First-principles data

r2SCAN + T-matrix and Boltzmann transport gives a Ce-on-In substitution (CeIn) in rhombohedral indium gallium zinc oxide [R3m] (modeled as ordered, q = +1 defects at 1E20/cm³, 300 K, single-mode relaxation-time approximation, no phonon scattering by electrons or holes) (remark: this method missed its lab check on dopants that give free carriers; the defect's scattering is probably a little low; the real, disordered material conducts heat much less well) a phonon frequency (below which 50% of the heat is carried) of 1.7 THz and a phonon mean free path (below which 50% of the heat is carried) of 190 nm. HSE06 on r2SCAN geometries predicts that an In atom (neighbours O at 2.04, 2.04, 2.10, 2.20 and 2.59 Å; nearest metal Zn at 3.00 Å; 2.74 Å from the defect) at an O vacancy (charge +2; the missing O was bonded to 4 In; nearest metals In at 2.6 Å, In at 2.7 Å, In at 2.7 Å, In at 2.8 Å and Zn at 3.4 Å) in amorphous In-Zn-O with In:Zn = 1:1 (remark: such values missed their lab check, which had only other elements; a learned potential made the glass; includes a lasting rearrangement of the glass) has a quadrupole coupling C_Q of ¹¹⁵In of 321 MHz and a field-gradient asymmetry η of 0.46. HSE06 hybrid DFT gives tetragonal (P42/nmc) ZrO2 with N on 1.56% and H on 1.56% of the anion sites (supercell of Zr32O62NH, σ_ij = 0 for all components) (remark: not checked against measurements) a calculated band gap (counting any defect levels) of 5.12 eV. LAK on r2SCAN geometries gives an O atom (bonded to 2 In and 1 Ga; 2.88 Å from the defect) at an O vacancy (charge 0; the missing O was bonded to 2 In, 1 Ga and 1 Zn; nearest metals In at 1.7 Å, In at 1.9 Å, Zn at 2.6 Å, Ga at 3.2 Å and Ga at 3.3 Å) in a-InGaZnO (In:Ga:Zn = 5:1:3) (remark: such values missed their lab check; a learned potential made the glass) a quadrupole coupling C_Q of ¹⁷O of 4.82 MHz. HSE06 ΔSCF on r2SCAN+rVV10 geometries predicts that a surface Y atom (bonded to 5 O, and to O of the adsorbate; 1.5 Å below the adsorbate-free surface's top heavy atom; one of 2 alike) beside reacted hexafluoroacetylacetone (enol) (split into C5HF6O2 (on Y) and H (on O)) on hydroxylated bixbyite Y2O3(111), with 3.1 bridging OH per nm² (coverage 0.52 per nm²) (remark: its lab check passed, but had no case like this; its calibration, in a metal, may not carry over; other products may be lower; less sure for a transition metal in a compound) has a core-level Y 3d5/2 binding energy (from the vacuum level of the adsorbate-free surface, calibrated to one measured line) of 160.36 eV. r2SCAN meta-GGA gives Hf diffusing by the vacancy mechanism in hexagonal palladium silicide [P-62m] (on the Pd sublattice, in a pair with one Pd vacancy) (remark: this method missed its lab check; the whole cell distorts, so it may depend on the cell's size) an activation energy of diffusion at a fixed vacancy concentration of 1.22 eV. RPBE + harmonic transition-state theory on rescaled rev-vdW-DF2 geometries and vibrations predicts that inward diffusion of N at the W(100) surface (1.2 N atoms/nm², from its most stable site on the surface to that up to 2.15 Å deep) (remark: the same calculation in rev-vdW-DF2 missed its lab check) has a log10 of the rate constant in s⁻¹ (200 °C) of -35.3, a log10 of the rate constant in s⁻¹ (300 °C) of -26.9 and a log10 of the rate constant in s⁻¹ (400 °C) of -21.0. PBEsol on r2SCAN+rVV10 geometries gives a freestanding (-111)-oriented monoclinic ZrO2 (P21/c) thin film with a thickness of 6 cation layers (with 2 H2O taken up on each face, doped with 1 Ti for Zr per 44 Å² cell, dopants in the second cation layer) (remark: the same calculation in r2SCAN+rVV10 missed its lab check) a segregation energy from the film's middle (negative if favorable) of -0.010 eV per Ti. DLPNO-CCSD(T)/CBS//B3LYP-D4 plus ωB97M-V/SMD solvation with no outer waters and a literature proton hydration energy predicts that the acid dissociation equilibrium [Co(C2H7NO)(H2O)4]³⁺ ⇌ [Co(C2H6NO)(H2O)4]²⁺ + H⁺ in water (ligand, in any protonation state: ethanolamine) (remark: the same calculation in ωB97M-V/SMD missed its lab check; the method's mean absolute error on like measurements is 4.4 log units) has a pKa at 25 °C of -7.1. HSE06 on r2SCAN geometries gives an O atom (bonded to 3 Ga; 2.73 Å from the defect) at an O vacancy with one H 2.4 Å away (charge -1; as H on metal; the missing O was bonded to 4 Ga; the metals nearest to the vacant site are Ga at 1.2 Å, Ga at 1.5 Å, Ga at 3.2 Å, Ga at 3.4 Å and Ga at 3.4 Å) in Ga2O3 (amorphous) (remark: such values missed their lab check; a learned potential made the glass; metals trap two of the electrons) a quadrupole coupling C_Q of ¹⁷O of 7.04 MHz. HSE06 on r2SCAN geometries gives an O atom (bonded to 3 Ga; 3.00 Å from the defect) at an O vacancy holding two H (charge +2; as one H on metal and a hydroxyl; the missing O was bonded to 3 Ga; nearest metals Ga at 1.8 Å, Ga at 2.1 Å, Ga at 2.1 Å, Ga at 3.1 Å and Ga at 3.6 Å) in amorphous In-Ga oxide (In:Ga = 1:5) (remark: such values missed their lab check; a learned potential made the glass) a quadrupole coupling C_Q of ¹⁷O of 2.54 MHz. r2SCAN meta-GGA gives H interstitial in amorphous In-Ga-O (In:Ga = 1:1) (remark: a learned potential made the glass; the activation energy is too high, to judge by measurements) a standard deviation over samples of the long-range migration barrier from the deepest site (charge +1) of 0.13 eV.